- Cs2SnI6 [Fm-3m], (111) surface, 20.0 Å film: r2SCAN valence band maximum below the vacuum level 5.84 eV [lab value: Cs2SnI6 (Fm-3m): ionisation energy 5.92 eV (approximate value, X-ray photoelectron spectroscopy)]
- Sc2AlN3 [I4/mmm], (001) surface, 6.5 Å film: PBEsol valence band maximum below the vacuum level 3.02 eV
- CsRbCl2(10-10) surface [P-3m1], 4.0-Å-thick slab: PBEsol valence band maximum below the vacuum level 6.03 eV
- sodium bismuth sulfide(11-20) surface [R-3m], 6.0-Å-thick slab: PBEsol valence band maximum below the vacuum level 4.52 eV
- SnGeS2 [Pmc2_1], two-dimensional structure, number of layers: 2: rev-vdW-DF2 (remark: doubtful) valence band maximum below the vacuum level 4.38 eV
- VSnO4(100) surface [Cmmm], 6.5-Å-thick slab: PW91 valence band maximum below the vacuum level 6.64 eV
- GaAlN2(11-20) surface [P3m1], 7.8-Å-thick slab: HSE06@PBE valence band maximum below the vacuum level 6.52 eV
- 4H-SiC [P63mc], (10-10) surface, 8.0 Å film, hydrogen-capped: PBE+D3 valence band maximum below the vacuum level 5.07 eV